DFT results

formula & space group & case & functional & remark & result \\
\hline
Ru & P6$_{3}$/mmc & Pd replacing Ru at the I$_{2}$ fault, (0001) plane, & r²SCAN & not checked against measurements; the reference site may not be converged & segregation energy at the site closest to the fault plane (negative = bound) -0.405 eV \\
Si & Fd$\bar{3}$m & interstitial copper at an intrinsic stacking fault on the (111) plane, charge +1 & r²SCAN (VASP) & not checked against measurements & segregation energy at the lowest-energy site in the fault (negative = bound) -0.068 eV \\
Al & Fm$\bar{3}$m & Cd_Al at the (111) CTB & RPBE on rescaled r²SCAN geometries (VASP) & not checked against measurements & segregation energy at the site closest to the fault plane (negative = bound) -0.029 eV \\
Zr & P6$_{3}$/mmc & Hf replacing Zr at the I$_{2}$ fault, (0001) plane, & PBEsol on r²SCAN geometries & not checked against measurements & segregation energy at the site closest to the fault plane (negative = bound) 0.016 eV; segregation energy at the lowest-energy site near the fault (negative = bound) 0.004 eV \\
Mo & Im$\bar{3}$m & Cd_Mo at the (112) CTB & RPBE on r²SCAN geometries & not checked against measurements & segregation energy at the site closest to the fault plane (negative = bound) -0.198 eV; segregation energy at the lowest-energy site near the fault (negative = bound) -0.237 eV \\
SiC & P6$_{3}$mc & substitutional As on the C site at the (4,1) stacking fault on the (0001) plane, 4H polytype, Zhdanov numbers counted towards the Si face, charge +1 & PBEsol on rescaled r²SCAN geometries (VASP) & not checked against measurements; uncertain by about 0.005 eV from the potential step across the fault & segregation energy (on the site nearest the fault plane, negative if bound, from the bulk's hexagonal site, from the side of the polar fault on which the guest's energy is lower) 0.108 eV; segregation energy (on the lowest site near the fault, negative if bound, from the bulk's hexagonal site, from the side of the polar fault on which the guest's energy is lower) 0.003 eV \\
Nb & Im$\bar{3}$m & Zn_Nb at the (112) CTB, after sliding sideways from the ideal structure & PBEsol on r²SCAN geometries & not checked against measurements; the reference site may not be converged & segregation energy at the site closest to the fault plane (negative = bound) -0.104 eV \\
Ni substituting for one Co atom at a depth of 0.1 Å in Co/Si-terminated CoSi(100) & - & - & rev-vdW-DF2 & this method missed its lab check on pure metals & seg. energy (ref. like site at depth 4.3 Å, negative favors this site) -0.39 eV \\
GaN & P6$_{3}$mc & H interstitial at the (0001) I1 stacking fault, charge +1 & PBEsol on r²SCAN geometries & not checked against measurements & minimum segregation energy over sites in the planar fault, for the side of the polar fault on which the defect has the lower energy, negative if bound to the fault 0.029 eV; dopant segregation energy at the most favorable site near the fault, taken from the side of the polar fault with the lower dopant energy, negative values meaning segregation is favored -0.017 eV \\
Re & P6$_{3}$/mmc & Te replacing Re at the I$_{2}$ fault, (0001) plane, & r²SCAN & not checked against measurements; the reference site may not be converged & segregation energy at the site closest to the fault plane (negative = bound) 0.109 eV; segregation energy at the lowest-energy site near the fault (negative = bound) -0.058 eV \\
GaP & F$\bar{4}$3m & Sc_Ga at the (111) CTB, a rotation twin, charge 0 & r²SCAN (VASP) & not checked against measurements & segregation energy at the site closest to the fault plane (negative = bound) -0.046 eV; segregation energy at the lowest-energy site near the fault (negative = bound) -0.065 eV; change in the fault energy per 1% of sites (of the Ga sites, estimated for a dilute random solution) -1.0 mJ/m² \\
AlRu & Pm$\bar{3}$m & platinum on an aluminum site at an antiphase domain boundary lying on (110), with a shift of 1/2[1-11], after sliding sideways from the ideal structure & PBEsol on r²SCAN geometries & not checked against measurements & segregation energy at the site closest to the fault plane (negative = bound) -0.441 eV \\
Ta & Im-3m & Mg on Ta's site at the top of the slip by 1/2[1-11] on (110) & RPBE on r²SCAN geometries & not checked against measurements & segregation energy at the site closest to the fault plane (negative = bound) -0.104 eV \\
Ir & Fm$\bar{3}$m & Si_Ir at the unstable stacking fault along the 1/6[11$\bar{2}$] slip path on (111) & PBEsol on r²SCAN geometries & not checked against measurements & segregation energy at the site closest to the fault plane (negative = bound) -0.198 eV \\
Cu & Fm$\bar{3}$m & N in an interstitial site at the coherent twin boundary with (111) twin plane & RPBE on r²SCAN geometries & not checked against measurements & segregation energy at the lowest-energy site in the fault (negative = bound) -0.102 eV \\
AlAs & F$\bar{4}$3m & germanium on an arsenic site at an antiphase domain boundary lying on (110), after sliding sideways from the ideal structure, charge -1 & HSE06 on r²SCAN geometries & not checked against measurements; the reference site may not be converged & segregation energy at the site closest to the fault plane (negative = bound) -0.518 eV \\
Pt in place of one Si atom 1.5 Å below the Si-terminated IrSi(011) surface & - & axes b < a < c & rev-vdW-DF2 & this method missed its lab check on pure metals; reference state: a whole plane shifted sideways, so it may depend on the slab's size & seg. energy (ref. like site at depth 4.5 Å, negative favors this site) -0.46 eV \\
CdS & P6$_{3}$mc & sulfur vacancy at the (0001) I2 stacking fault, charge 0 & r²SCAN & not checked against measurements & segregation energy at the site closest to the fault plane (negative = bound) 0.019 eV; segregation energy at the lowest-energy site near the fault (negative = bound) -0.002 eV \\
Ag & Fm$\bar{3}$m & Os_Ag at the (111) CTB & PBEsol on r²SCAN geometries & not checked against measurements; this method finds another magnetic state & segregation energy at the site closest to the fault plane (negative = bound) 0.064 eV; segregation energy at the lowest-energy site near the fault (negative = bound) 0.033 eV \\
W & Im$\bar{3}$m & Mg_W at the (112) CTB & r²SCAN & not checked against measurements; the reference site may not be converged & segregation energy at the site closest to the fault plane (negative = bound) 0.054 eV; segregation energy at the lowest-energy site near the fault (negative = bound) -0.166 eV \\
C & Fd$\bar{3}$m & Sb_C at the (111) CTB, charge 0, with its carrier, as in a heavily doped crystal & r²SCAN & not checked against measurements & segregation energy at the site closest to the fault plane (negative = bound) -0.291 eV \\
GaAs & F$\bar{4}$3m & sulfur on an arsenic site at an antiphase domain boundary lying on (110), after sliding sideways from the ideal structure, charge +1 & HSE06 on r²SCAN geometries (VASP) & not checked against measurements; the reference site may not be converged & segregation energy at the site closest to the fault plane (negative = bound) 0.453 eV; segregation energy at the lowest-energy site near the fault (negative = bound) -0.078 eV \\
Ge & P63/mmc & interstitial H at the I3 (T2) stacking fault on (0001), charge +1 & HSE06 on r²SCAN geometries & not checked against measurements & minimum segregation energy over sites in or beside the fault (negative for attraction) -0.029 eV \\
ScAl$_{3}$ & Pm$\bar{3}$m & Mn substituting for Sc at the (111) superlattice intrinsic stacking fault (SISF), with a shift of 1/3[-1-12] & PBEsol on r²SCAN geometries & not checked against measurements; the reference site may not be converged & segregation energy at the site closest to the fault plane (negative = bound) -0.179 eV \\